{"formula": "Mo(110) with 0.5 ML O in threefold hollows, (2×1)", "case": "one impact of a neutral 50 eV Ar atom, θ = 75°, impact parameters 1.74 Å to O at 1.1 Å above the top and 1.92 Å to O at 1.1 Å above the top, T = 0 K, depth z positive into the slab from the highest host atom, z < 0 above it", "xc": "r2SCAN molecular dynamics", "remark": "one trajectory, not a mean", "substrate kinetic energy Ek at 0.8 fs [eV]": 0.00, "substrate kinetic energy Ek at 5 fs [eV]": 0.00, "substrate kinetic energy Ek at 9.2 fs [eV]": 0.00, "substrate kinetic energy Ek at 13.4 fs [eV]": 0.01, "substrate kinetic energy Ek at 17.6 fs [eV]": 0.01, "substrate kinetic energy Ek at 21.8 fs [eV]": 0.02}
{"formula": "GaN(0001) with 75% of a monolayer of Cl, counted per top Ga atom", "case": "one impact of a neutral 15 eV Ar atom, along the surface normal, aimed 0.1 Å off the outermost atom (Cl), line of flight 0.13 Å from Cl located 2.1 Å above the top and 0.40 Å from Ga at the top, substrate at 0 K, depths positive below the host's highest atom, negative above", "xc": "r2SCAN molecular dynamics", "remark": "the total energy wasn't well conserved; one trajectory, not a mean", "substrate kinetic energy Ek at 1.3 fs [eV]": 0.00, "substrate kinetic energy Ek at 8.9 fs [eV]": 0.00, "substrate kinetic energy Ek at 16.6 fs [eV]": 0.02, "substrate kinetic energy Ek at 25.1 fs [eV]": 1.01, "substrate kinetic energy Ek at 29.7 fs [eV]": 3.40, "substrate kinetic energy Ek at 54.2 fs [eV]": 9.98}
{"formula": "(0001) surface of α-quartz SiO2 with 9.7 geminal silanols per nm², after 9.7 OH/nm² have been substituted by F", "case": "one impact of a neutral 25 eV Ar atom, vertical incidence, aimed 0.1 Å from the highest Si, line passing 0.91 Å from an F at z = +1.3 Å and 0.10 Å from an Si at z = 0 (z up from the top), slab 0 K, depth below the host's top atom, negative above", "xc": "r2SCAN molecular dynamics", "remark": "the total energy wasn't well conserved; one trajectory, not a mean", "substrate kinetic energy Ek at 63.9 fs [eV]": 8.55, "substrate kinetic energy Ek at 127.5 fs [eV]": 9.89, "substrate kinetic energy Ek at 210.1 fs [eV]": 8.34, "substrate kinetic energy Ek at 251.5 fs [eV]": 8.52, "substrate kinetic energy Ek at 334.7 fs [eV]": 6.31, "substrate kinetic energy Ek at 376.5 fs [eV]": 5.91}
{"formula": "Si(111)-H (one H per top Si atom) with Cl substituted for H at 7.8 nm⁻²", "case": "one impact of a neutral 25 eV Ar atom, incident along the surface normal, on a trajectory passing 1.72 Å from the Cl atom 2.1 Å above the top and 1.72 Å from the Si atom at the top, substrate at 0 K, depth measured down from the topmost host atom, negative above it", "xc": "r2SCAN molecular dynamics", "remark": "one trajectory, not a mean", "substrate kinetic energy Ek at 32.9 fs [eV]": 3.88, "substrate kinetic energy Ek at 40.5 fs [eV]": 6.04, "substrate kinetic energy Ek at 79.9 fs [eV]": 4.11, "substrate kinetic energy Ek at 196.3 fs [eV]": 6.81, "substrate kinetic energy Ek at 361.3 fs [eV]": 6.36, "substrate kinetic energy Ek at 529.3 fs [eV]": 4.93}
{"formula": "monoclinic HfO2(-111) after fluorination to a coverage of 18.3 F/nm²", "case": "one impact of a neutral 50 eV Ar atom, vertical incidence, aimed 0.1 Å from the highest Hf, line passing 0.54 Å from an F at z = +1.8 Å and 0.10 Å from an Hf at z = 0 (z up from the top), slab 0 K, depth below the host's top atom, negative above", "xc": "r2SCAN molecular dynamics", "remark": "the total energy wasn't well conserved; one trajectory, not a mean", "substrate kinetic energy Ek at 27.5 fs [eV]": 22.12, "substrate kinetic energy Ek at 38.2 fs [eV]": 29.22, "substrate kinetic energy Ek at 70.2 fs [eV]": 21.25, "substrate kinetic energy Ek at 100.7 fs [eV]": 18.89, "substrate kinetic energy Ek at 121.2 fs [eV]": 11.66, "substrate kinetic energy Ek at 152 fs [eV]": 11.76}
{"formula": "freestanding 1LG", "case": "one impact of a neutral 5 eV Cl atom, incident along the normal, aimed at a point 0.1 Å from the highest C atom, on a line that passes 0.10 Å from C at the top and 1.36 Å from C at the top, slab at 0 K, depths below the host's highest atom, negative above it", "xc": "r2SCAN molecular dynamics", "remark": "one trajectory, not a mean", "substrate kinetic energy Ek at 104.2 fs [eV]": 2.38, "substrate kinetic energy Ek at 145.7 fs [eV]": 2.43}
{"formula": "O/W(110) with 14.2 O per nm² added to the bare surface", "case": "one impact of a neutral 15 eV Ar atom, incident along the normal, aimed at a point 0.1 Å from the middle of the widest gap between the top atoms, on a line that passes 1.47 Å from O 1.2 Å above the top and 1.59 Å from O 1.2 Å above the top, slab at 0 K, depths below the host's highest atom, negative above it", "xc": "r2SCAN molecular dynamics", "remark": "one trajectory, not a mean", "substrate kinetic energy Ek at 64.3 fs [eV]": 2.66, "substrate kinetic energy Ek at 77 fs [eV]": 2.71, "substrate kinetic energy Ek at 88.8 fs [eV]": 2.97, "substrate kinetic energy Ek at 100.6 fs [eV]": 4.13, "substrate kinetic energy Ek at 112.3 fs [eV]": 3.01, "substrate kinetic energy Ek at 152.7 fs [eV]": 4.26}
{"formula": "clean TiN(100)", "case": "one impact of a neutral 50 eV Ar atom, incident at 75° from the normal, on a line that passes 1.63 Å from N at the top and 1.45 Å from Ti 0.2 Å below the top, slab at 0 K, depths below the host's highest atom, negative above it", "xc": "r2SCAN molecular dynamics", "remark": "one trajectory, not a mean", "substrate kinetic energy Ek at 26 fs [eV]": 0.00, "substrate kinetic energy Ek at 30.2 fs [eV]": 0.00, "substrate kinetic energy Ek at 59.7 fs [eV]": 0.58, "substrate kinetic energy Ek at 60.5 fs [eV]": 0.75, "substrate kinetic energy Ek at 86.1 fs [eV]": 2.91, "substrate kinetic energy Ek at 121.4 fs [eV]": 1.66}
{"formula": "rearranged amorphous Si3N4 with F and NH", "case": "one impact of a neutral 5 eV H atom, polar angle 0°, aim 0.1 Å from highest Si, trajectory clearing F at 0.6 Å above the top by 0.69 Å and Si at 0.8 Å below the top by 0.10 Å, T_slab = 0 K, depth origin at the host's highest atom, positive downward", "xc": "r2SCAN molecular dynamics", "remark": "the total energy wasn't well conserved; one trajectory, not a mean; a learned potential made the glass", "substrate kinetic energy Ek at 54.1 fs [eV]": 0.45, "substrate kinetic energy Ek at 94.8 fs [eV]": 0.67}
{"formula": "1L-WSe2", "case": "one impact of a neutral 50 eV Ar atom, normally incident on a substrate at 0 K, aimed 0.1 Å off the center of the widest hollow among the outermost atoms, along a line 1.81 and 1.94 Å from two top-layer selenium atoms, depths from the outermost substrate atom, negative on the vacuum side", "xc": "r2SCAN molecular dynamics", "remark": "one trajectory, not a mean", "substrate kinetic energy Ek at 135.6 fs [eV]": 7.98, "substrate kinetic energy Ek at 474.7 fs [eV]": 10.33}
{"formula": "hydroxylated α-Al2O3(0001) with bridging OH at 15.3 per nm²", "case": "one impact of a neutral 25 eV Ar atom, incident along the surface normal, on a trajectory passing 1.44 Å from the H atom 0.8 Å above the top and 0.95 Å from the O atom at the top, substrate at 0 K, depth measured down from the topmost host atom, negative above it", "xc": "r2SCAN molecular dynamics", "remark": "the total energy wasn't well conserved; one trajectory, not a mean", "substrate kinetic energy Ek at 37.4 fs [eV]": 7.29, "substrate kinetic energy Ek at 52.4 fs [eV]": 7.04, "substrate kinetic energy Ek at 128 fs [eV]": 6.65, "substrate kinetic energy Ek at 168.7 fs [eV]": 6.32, "substrate kinetic energy Ek at 197 fs [eV]": 8.28, "substrate kinetic energy Ek at 224.6 fs [eV]": 6.84}